Hf2ON2 in P1, H in an interstitial position | r2SCAN with HSE06 band edges | transition level above valence band (+1/-1) 2.24 eV | transition level below conduction band (+1/-1) 0.92 eV
orthorhombic SnSe in Pnma, vacant Se site, growth conditions giving the lowest defect formation energy | r2SCAN+rVV10 with HSE06 band edges (remark: further charges may be stable) | formation energy with Fermi level in mid gap 1.43 eV
SnInBa2 in P2_1/m, (100)-oriented surface, In-terminated, with Ba beneath | DFT-r2SCAN | work function 2.96 eV
Rb2Bi2Se3O9F2 in Cm, H in an interstitial position | r2SCAN with HSE06 band edges | transition level above valence band (+1/-1) 2.97 eV | transition level below conduction band (+1/-1) 1.56 eV
C8H11NO7 in P-1, (10-1)-oriented surface, H2O-terminated, with H2C2O beneath | r2SCAN+rVV10 | tensile surface stress averaged over directions 0.1 N/m
Zn4TeSe3 in P-43m, Fe on Zn's site | DFT-HSE06 | transition level above valence band (+1/0) 0.13 eV | transition level below conduction band (+1/0) 1.99 eV
CuB2S4O16 in P-1, (-111)-oriented surface, terminated by 2 O, with B beneath | DFT-r2SCAN | surface energy 0.32 J/m2
La2Si2O7 in P1, O vacancy, site 1a at 0.64 0.04 0.01 | r2SCAN with HSE06 band edges (remark: further charges may be stable) | emission width at 300 K (hole capture at charge 0) 0.77 eV
fergusonite TaYO4 in C2/c, H in an interstitial position | r2SCAN with HSE06 band edges | transition level above valence band (+1/-1) 4.05 eV | transition level below conduction band (+1/-1) 1.66 eV
W2Rb3Cl9 in P6_3/mmc, (0001)-oriented surface, Rb-terminated, with 3 Cl beneath | r2SCAN+U+rVV10 | outer atoms move out from slab middle (Rb) -0.25 Å
monoclinic HfO2, N in an interstitial position next to a Nb-for-Hf substitution | DFT-r2SCAN (remark: Nb_Hf–N_i(-3) can rearrange into a lower defect; Nb_Hf–N_i can rearrange into a lower defect) | transition level above valence band (-3/-4) 4.32 eV
Ta2O5 in Cm, Mo-for-Ta substitution, Wyckoff position 2a (0.48, 0, 0.45) | r2SCAN with HSE06 band edges (remark: further charges may be stable) | transition level above valence band (+1/0) 3.06 eV | transition level below conduction band (+1/0) 1.58 eV | transition level above valence band (0/-2) 3.53 eV | transition level below conduction band (0/-2) 1.10 eV | transition level above valence band (-2/-3) 4.06 eV | transition level below conduction band (-2/-3) 0.58 eV
ZrCa3Si2O9 in P2_1/c, vacant Ca site, atomic position 4e: 0.36, 0.08, 0.39 | r2SCAN with HSE06 band edges | unpaired electrons (charge -2) 0.00
Ga2GeTe in I-42d, vacant Te site | DD-RSH-CAM | transition level above valence band (+2/0) 0.25 eV | transition level below conduction band (+2/0) 1.01 eV
Y2AgSe in Cmcm, (001) surface, ending in Y2AgSe over Y2AgSe | DFT-r2SCAN | work function 3.05 eV
TiMg3SrN4 in I4_1/a, vacant N site, Wyckoff position 16f (0.08, 0.08, 0.69) | r2SCAN with HSE06 band edges | zero phonon line (electron capture at charge +2) 2.22 eV | relaxation energy (electron capture at charge +2) 0.78 eV | mean phonon energy (electron capture at charge +2) 43 meV | classical barrier to nonradiative capture (electron capture at charge +2) 0.67 eV | emission peak if radiative (electron capture at charge +2) 1.44 eV | emission width at 300 K (electron capture at charge +2) 0.52 eV
La5Ge3 in P6_3/mcm, (10-11)-oriented surface, La-terminated, with Ge beneath | DFT-r2SCAN | surface energy 0.89 J/m2
bonshtedtite (Na3FeCO7P), (010)-oriented surface, terminated by half a layer of Na, with O beneath | r2SCAN+U | empty surface states below conduction bottom 0.74 eV | tensile surface stress averaged over directions 0.4 N/m
C9H10AgNO2 in P21, (011) surface, ending in half a plane of H over H, from the bulk band edges | DFT-HSE06 | electron affinity 1.04 eV
Hf3Si in I4/mmm, (112)-oriented surface, Hf3Si-terminated, with Hf3Si beneath | DFT-r2SCAN | outer atoms move out from slab middle (Si) -0.03 Å | outer atoms move out from slab middle (Hf) -0.08 Å
SnCoCa in P4/nmm | r2SCAN+rVV10 | sizes of spin moments (with spin-orbit coupling, Co) 1.67 μB
K3As in P6_3/mmc, (10-11)-oriented surface, K-terminated, with 2 K beneath | r2SCAN+rVV10 | outer atoms move out from slab middle (K) -0.22 Å
zircon (ZrSiO4), La-for-Zr substitution next to an Al-for-Si substitution | DFT-HSE06 | binding energy (positive if they attract) (Fermi level at mid-gap) -0.43 eV | binding energy (positive if they attract) (Fermi level at the host's own trapped electron's level) -0.43 eV | binding energy (positive if they attract) (between neutral defects) 0.14 eV
GaFeGe in Fddd, neutral vacant Ga site, Ga-rich conditions | DFT-r2SCAN | unrelaxed formation energy 1.62 eV | change of net moment 0.1 μB